Crystal	Case	Method	Remark	Stable charge state across the 4H-SiC band gap [e]
C on Si's site near the interface of nitrided SiO2 on the polar faces of 4H-SiC	6.4 Å into the 4H-SiC from interface 2, the C face, (000-1), of 4H-SiC against nitrided SiO2, at a site bonded to 4 C	HSE06	one site in one model; shallow levels aren't counted	0.00